Computed values

r2SCAN gives an O atom (bonded to 4 Ga; to 3 Ga without the defect; 2.53 Å from the defect) at an O vacancy with one H 2.4 Å away (charge -1; as H on metal; the missing O was bonded to 3 Ga; the metals nearest to the vacant site are Ga at 1.5 Å, Ga at 1.7 Å, Ga at 2.1 Å, Ga at 3.1 Å and Zn at 3.4 Å) in amorphous GaZnO_x (Ga/Zn = 5/1) (remark: such values missed their lab check; a learned potential made the glass; metals trap two of the electrons) a NQCC C_Q for ¹⁷O of 1.62 MHz and an asymmetry parameter η of the electric field gradient tensor of 0.85. transition-state theory on PBE0-D3(BJ) predicts that the gas-phase reaction Sc(OEt)3 + H2O → Sc(OH)(OEt)2 + EtOH (remark: not checked against measurements; the saddle lies below the separated products; the reactants first form a complex; the barrier from the reactants' complex may be much higher) has a log10 of the effective first-order rate constant in s⁻¹ for 100 Pa of coreactant at 200 °C of 6.8. G0W0@r2SCAN + r2SCAN relaxation energies gives an O-on-As substitution (OAs) in ordered AlSb0.125As0.875 (space group F-43m, No. 216) (ordered alloy, 24g site, 4 Al neighbours at a mean 2.47 Å) (remark: not converged with the cell's size; not checked against measurements) a (+/-) defect level above the top of the valence band of 1.13 eV. rev-vdW-DF2//r2SCAN+rVV10 gives the reaction HCl(g) → HCl(surface, split or whole) on initially bare monoclinic WO3(001), after adsorbing 1.8 HCl per nm² (1.08 nm² cell) (remark: not checked against measurements) a mean reaction energy between zero coverage and this coverage of -0.75 eV and a mean energy change of the reaction on going from 0.9 nm⁻² to this coverage of -0.95 eV. HSE06 predicts that Sc on Si's site next to interstitial O in 4H-SiC (space group P63mc) (4H polytype, charge 0, spin 1/2, on the quasi-cubic site of Si, about Cs symmetry, nucleus: Si with 1 O at 1.66 Å and 3 C at 1.84 to 1.86 Å, 2.66 Å from the atom with the most spin) (remark: the isotropic part lacks core polarization) has a ²⁹Si isotropic hf coupling (A_xx + A_yy + A_zz)/3 of -34.8 MHz and a b(²⁹Si) (A∥ = a + 2b) of -4.51 MHz. RPBE on r2SCAN geometries gives substitutional Nb on the Ru site in amorphous Ru46W28N26 (unweighted average over sites) (remark: not checked against measurements; a learned potential made the glass; only 2 sites gave a value; sites were chosen for an easy hop of the host's atom) a migration energy for exchange with a neighbouring Ru vacancy of 0.59 eV. PBEsol at r2SCAN's lattice predicts that the Ge–Mg complex (GeSi–MgSi) in β-Si3N4 (charge -1, Cs symmetry, local vibrational mode: the highest of 2, mostly of atoms other than the defect's Mg) has a harmonic vibrational frequency of 1192 1/cm. LAK on r2SCAN geometries gives an O atom (bonded to 2 In and 1 Ga at 1.87 to 2.11 Å) in amorphous In-Ga-Zn-O (In:Ga:Zn = 5:1:3) (defect-free quenched configuration #5) (remark: such values missed their lab check; a learned potential made the glass) a NQCC C_Q for ¹⁷O of 5.16 MHz.